Simulation summary

## Ba2Pt4AgBi3 in P-4m2
r²SCAN+rVV10 results
volume per atom: 25.1 Å³ per atom

## MnPtCuZn in F-43m, No. 216
DFT-r2SCAN results
mean Bader basin volume V_Bader of Mn: 10.6 Å3
mean Bader basin volume V_Bader of Pt: 20.7 Å3
mean Bader basin volume V_Bader of Cu: 12.6 Å3
mean Bader basin volume V_Bader of Zn: 11.4 Å3

## YVGe3 in P6_3/mmc, No. 194
DFT-r2SCAN results
electron occupation of the 4d subshell per yttrium atom: 2.1
centre of gravity of the occupied Y 4d states with respect to the Fermi energy: -3.38 eV
electron occupation of the 3d subshell per vanadium atom: 4.1
centre of gravity of the occupied V 3d states with respect to the Fermi energy: -1.71 eV
electron occupation of the 4s subshell per germanium atom: 1.4
centre of gravity of the occupied Ge 4s states with respect to the Fermi energy: -8.98 eV

## CsCl-type MgAu
DFT-r2SCAN results
rigidity modulus: 33.3 GPa
Young modulus: 89.3 GPa
Poisson ratio: 0.34
theoretical density: 10.5 g/cc
incompressibility K: 92.5 GPa
universal anisotropy factor A_U: 2.5